Calculated properties

r²SCAN run on monoclinic CsHPb (P2_1/m, No. 11) finished: transverse speed of sound in a polycrystal = 0.968 km/s, elastic Debye temperature = 97.49 K
r2SCAN-L run on Pd2AuTe6 (P-31m), +2.4% biaxial strain in the (0001) plane finished: computed band gap = 0.00 eV
rVV10 run on monoclinic C6H8As8S8 (C2/m, No. 12), P = 3 GPa finished: density = 3.193 g/cm³, mean distance to the nearest neighbour = 1.618 Å, mean distance from the As site to its first shell of neighbours = 1.917 Å
PET-OMat-S (machine-learned potential) run on orthorhombic Co5NbPtTi (Pmm2, No. 25) finished: energy of formation = -0.32 eV per atom
MACE-MPA-0 (machine-learned potential) run on orthorhombic GePd2SiTa2 (Pmc2_1, No. 26) finished: volume = 15.3 Å³ per atom
TASK run on tetragonal xenon tetrafluoride (I4/m, No. 87) finished: hole mass (harmonic mean over directions) = 4.616 m_e
r2SCAN+rVV10 run on trigonal GeSb4Se7 (P-3m1, No. 164) (remark: doubtful: the gap is so narrow that the bands may be inverted) finished: mean electron mass = 0.14 electron masses
rMS-RPBEl run on infinite-layer CuO2Sr, +1.5% uniaxial deformation along [001], cell otherwise fixed finished: density of states within about 0.2 eV of the Fermi level = 0.178 states/eV per atom, mean Fermi velocity = 6.874 10⁵ m/s, energy relative to the unstrained cell = 1.290 meV/atom, uniaxial stress, positive in tension = 2.386 GPa